{"formula": "alpha-cristobalite SiO2 (101) surface carrying 4.9 × 10¹⁴ single silanols/cm²", "case": "band of the O-H stretch of weakly hydrogen-bonded OH bonded to Si (the higher in wavenumber of 2 such; one mode per cell) at the reacting site after the step Zn-O-H* + HfCl4 → Zn-O-HfCl3* + HCl (earlier: ZnMe2 binds at O-H and loses Me as CH4, then H2O replaces the grafted group's Me with OH, releasing CH4), lateral cell size 1.6 nm²", "xc": "PBEsol", "remark": "not checked against measurements; the product may have lower forms", "out-of-plane IR intensity per cell [km/mol]": 2.8}
{"formula": "amorphous Si3N4 surface carrying 4.3 × 10¹⁴ NH2/cm² and 4.3 × 10¹⁴ NH/cm²", "case": "band of the symmetric N-H stretch of hydrogen-bonded NH2 bonded to Si (one mode per cell) at the reacting site after the step N-H* + HfCl4 → N-HfCl3* + HCl, lateral cell size 1.2 nm²", "xc": "PBEsol", "remark": "not checked against measurements; one small patch, and a learned potential made the glass; the product may have lower forms; rough, from few k-points", "in-plane infrared intensity Ix + Iy per cell [km/mol]": 170}
{"formula": "hydroxylated monoclinic HfO2(-111) slab carrying 2.3 bridging and 2.3 terminal OH groups per square nanometer", "case": "band of the O-H stretch of OH bonded to Hf (one mode per cell) at the reacting site before the step OH* + MeSO3H → O3SMe* + H2O, lateral cell size 1.3 nm²", "xc": "r2SCAN+rVV10", "remark": "not checked against measurements", "out-of-plane IR intensity per cell [km/mol]": 13}
{"formula": "Si(110), with one H on each top Si atom", "case": "band of the bend of SiH bonded to three Si (8 modes per cell) at the reacting site after the step Si-H* + MoO2Cl2 → Si-MoO2Cl* + HCl, 1.3 nm² cell", "xc": "r2SCAN+rVV10", "remark": "not checked against measurements; the product may have lower forms", "out-of-plane IR intensity per cell [km/mol]": 4.1}
{"formula": "clean Ru(0001)", "case": "band of the antisymmetric deformation of CH3 bonded to C (2 modes per cell) at the reacting site before the step Et* → CH2=CH2* + H* (earlier: Et is adsorbed alone), lateral cell size 1.0 nm²", "xc": "rev-vdW-DF2", "remark": "not checked against measurements", "out-of-plane IR intensity per cell [km/mol]": 1.6}
{"formula": "bare surface of amorphous InGaZnO4", "case": "band of the antisymmetric C-H stretch of CH3 bonded to two Zn (the lower in wavenumber of 2 such; one mode per cell) at the reacting site after the step AlMe2* → AlMe* + Me* (earlier: AlMe3 monomer dissociates at its bond to Me), lateral cell size 1.2 nm²", "xc": "PBEsol", "remark": "not checked against measurements; one small patch, and a learned potential made the glass; the product may have lower forms", "out-of-plane IR intensity per cell [km/mol]": 0.2}
{"formula": "OH-terminated α-Al2O3(0001) with 15.3 bridging OH nm⁻²", "case": "band of the Al-O stretch of OH bonded to two Al (mixed with the bend of OH bonded to two Al; 3 modes per cell) at the reacting site after the step O-H* + O-MoF5* → (O)2MoF4* + HF (earlier: MoF6 binds at O-H and loses F as HF), lateral cell size 1.4 nm²", "xc": "PBEsol", "remark": "not checked against measurements; the product may have lower forms; less sure, as it couples to atoms that were held", "out-of-plane IR intensity per cell [km/mol]": 14}
{"formula": "unpassivated Ge(100) reconstructed into asymmetric dimers with p(2×2) periodicity", "case": "band of the symmetric C-H stretch of CH3 bonded to N (the lower in wavenumber of 2 such; one mode per cell) at the reacting site after the step Hf(NEtMe)4 → Hf(NEtMe)3* + NEtMe*, lateral cell size 1.3 nm²", "xc": "PBEsol", "remark": "not checked against measurements; another conformer than in r2SCAN+rVV10; the product may have lower forms", "out-of-plane IR intensity per cell [km/mol]": 40}